First-principles data

According to r²SCAN, H_i in scandium trialuminide in Pm-3m (remark: not checked against measurements) has a formation energy relative to that of H's most stable site (extreme Al-rich limit, where a native defect costs no energy) of 0.14 eV.